Simulation summary

NaBaAgSnSe4 (I-4), (100) surface, 3.7 Å film | r2SCAN+SOC | surface energy: 0.3 J/m2
FePtPdCu (#119), Co incorporated on the Pd sublattice, 1 in 8 | MS-PBEl | density of states within about 0.4 eV of the Fermi level: 0.455 states/eV per atom | spin polarisation near the Fermi level: -36.76 % | net spin moment of the cell: 32.58 μB | largest spin moment on one atom: 3.310 μB
Ba₂PdCuN (#123), Cl incorporated on the N sublattice, 1 in 6 | r²SCAN | lattice constant a: 5.706 Å | lattice constant c: 3.816 Å | mean distance from the doped site to its 2 nearest neighbours: 2.248 Å | change in volume per atom: 5.485 %
ordered Hf₀.₇₅Ti₀.₂₅S₂ (#3), Lu incorporated on the Hf sublattice (site 2 of 3), 1 in 6 | PBEsol | substitution energy: 0.4 eV
CdInGaO₄ (#8), neutral In vacancy (6-fold site), 28-atom cell | r²SCAN | net spin moment of the cell: 3 μB | largest spin moment on one atom: 0.531 μB
ordered Ga₀.₈Al₀.₂As₀.₈Sb₀.₂ (#160) | SevenNet-l3i5 (machine-learned potential) | formation energy: -0.3 eV/atom
beta-AgGaO₂, P incorporated on the O sublattice (3-fold site), 1 in 16 | HSE06 | lattice constant a: 5.541 Å | lattice constant b: 7.251 Å | lattice constant c: 5.643 Å | mean distance from the doped site to its 2 nearest neighbours: 2.303 Å | change in volume per atom: 2.569 %
Hf2TaS3Te3, sheet | LDA (remark: doubtful) | work function: 4.9 eV
Zr₁₂AgAl₃ (#123), neutral Zr vacancy (site 2 of 5), 32-atom cell, from the pure elements | PBEsol | formation energy: 2.1 eV
Ti₂MnFeRh₂Al₂ (#115), neutral Mn vacancy, 32-atom cell, from the pure elements | MACE-MPA-0 (machine-learned potential) | formation energy: 0.7 eV
ordered In₀.₁₂₅Ga₀.₁₂₅Al₀.₇₅P₀.₅As₀.₅ (#44) | HSE06 | mean distance from Ga to its 4 nearest neighbours: 2.426 Å
Li₃Hg₂In₃Se₃S₅ (#1) | HISS | theoretical band gap: 2.6 eV